First-principles data

crystal, functional, remark, result
single Ge adatom on clean InAs(110), r²SCAN+rVV10, this method missed its lab check on barriers, Ea for hopping along the fast-diffusion direction 0.477 eV; hopping diffusion barrier E_hop along the next-easiest direction after the easiest 0.864 eV
a single Cu adatom on Al(111) with Co in a quarter of its top layer, PBEsol, "not checked against measurements; the adatom is partly embedded, or the surface buckles under it; the clean slab's structure differs between functionals; the added element's arrangement is assumed", Ea for hopping along the fast-diffusion direction 1.587 eV; hopping diffusion barrier E_hop along the next-easiest direction after the easiest 1.872 eV; energy barrier for the exchange mechanism with a surface atom 1.463 eV
"a single Na adatom on Si(111), with one Cl on each top Si atom", PBEsol, the same calculation in r2SCAN+rVV10 missed its lab check on barriers, Ea for hopping along the fast-diffusion direction 0.143 eV
single Nb adatom on clean NiAl(110), rev-vdW-DF2, the same calculation in r2SCAN+rVV10 missed its lab check on barriers, Ea for hopping along the fast-diffusion direction 0.700 eV; hopping diffusion barrier E_hop along the next-easiest direction after the easiest 0.918 eV
"single Cr adatom on bare CoSi2(111), ending in a Si-Co-Si trilayer", RPBE, the same calculation in r2SCAN+rVV10 missed its lab check on barriers; functionals disagree on its spin, Ea for hopping along the fast-diffusion direction 1.147 eV
single magnesium atom on the (0001) face of osmium, r²SCAN+rVV10, this method missed its lab check on barriers, Ea for hopping along the fast-diffusion direction 0.101 eV
single silicon atom on the (100) face of gold, PBEsol, the same calculation in r2SCAN+rVV10 missed its lab check on barriers, Ea for hopping along the fast-diffusion direction 1.142 eV
"lone Co adatom on the W-alloyed Cu(111) surface, with W in 25% of top-layer sites", RPBE, "not checked against measurements; the adatom is metastable, as it's lower once it enters or rearranges the surface; it may sink or react before it hops; functionals disagree on its spin; the added element's arrangement is assumed", Ea for hopping along the fast-diffusion direction 0.290 eV; energy barrier for the exchange mechanism with a surface atom 0.673 eV
a single Nb adatom on monolayer h-BN, r²SCAN+rVV10 in VASP, this method missed its lab check on barriers; the search for paths was incomplete, Ea for hopping along the fast-diffusion direction 0.938 eV
single chlorine atom on the (100) face of molybdenum, PBEsol, the same calculation in r2SCAN+rVV10 missed its lab check on barriers, Ea for hopping along the fast-diffusion direction 0.127 eV; hopping diffusion barrier E_hop along the next-easiest direction after the easiest 0.176 eV
"lone Co adatom on the Pd-alloyed Ru(0001) surface, with Pd in 25% of top-layer sites", PBEsol, not checked against measurements; the added element's arrangement is assumed, Ea for hopping along the fast-diffusion direction 0.884 eV
single B adatom on clean ZrN(100), r²SCAN+rVV10, this method missed its lab check on barriers; the program warned about an electronic state, Ea for hopping along the fast-diffusion direction 2.344 eV
isolated antimony adatom on the clean (0001) face of alpha-phase Al2O3, PBEsol, the same calculation in r2SCAN+rVV10 missed its lab check on barriers, Ea for hopping along the fast-diffusion direction 0.521 eV
single gold atom on the (0001) face of hafnium, r²SCAN+rVV10, this method missed its lab check on barriers; the program warned about an electronic state; the slab's magnetism may be an artefact, Ea for hopping along the fast-diffusion direction 0.235 eV
single Ru atom adsorbed on Pt(111) at a biaxial strain of −3%, r²SCAN+rVV10, not checked against measurements, Ea for hopping along the fast-diffusion direction 0.143 eV
single fluorine atom on the (100) face of iridium, r²SCAN+rVV10, this method missed its lab check on barriers, Ea for hopping along the fast-diffusion direction 0.285 eV
single cobalt atom on the (110) face of rhodium, r²SCAN+rVV10, this method missed its lab check on barriers; the slab's magnetism may be an artefact, Ea for hopping along the fast-diffusion direction 0.443 eV; hopping diffusion barrier E_hop along the next-easiest direction after the easiest 1.363 eV; energy barrier for the exchange mechanism with a surface atom 0.595 eV
individual silver adatom on the surface of monolayer 1T-ZrS2, PBEsol, the same calculation in r2SCAN+rVV10 missed its lab check on barriers, Ea for hopping along the fast-diffusion direction 0.271 eV
single Cu atom adsorbed on Ti(0001) at a biaxial strain of −3%, PBEsol, not checked against measurements; the program warned about an electronic state; the clean slab's structure differs between functionals, Ea for hopping along the fast-diffusion direction 0.049 eV
single S adatom on clean AlN(10-10), rev-vdW-DF2, the same calculation in r2SCAN+rVV10 missed its lab check on barriers; assumes that the spin changes freely along the path, Ea for hopping along the fast-diffusion direction 1.436 eV; hopping diffusion barrier E_hop along the next-easiest direction after the easiest 1.663 eV
single fluorine atom on the (100) face of niobium, PBEsol, the same calculation in r2SCAN+rVV10 missed its lab check on barriers, Ea for hopping along the fast-diffusion direction 0.239 eV
"lone W adatom on the Pt-alloyed Ta(110) surface, with Pt in 25% of top-layer sites", RPBE, not checked against measurements; the added element's arrangement is assumed, Ea for hopping along the fast-diffusion direction 1.544 eV; energy barrier for the exchange mechanism with a surface atom 1.041 eV
Pb monomer on monolayer MoSe2, r²SCAN+rVV10, this method missed its lab check on barriers, Ea for hopping along the fast-diffusion direction 0.164 eV
single germanium atom on the (0001) face of rhenium, RPBE, the same calculation in r2SCAN+rVV10 missed its lab check on barriers, Ea for hopping along the fast-diffusion direction 0.157 eV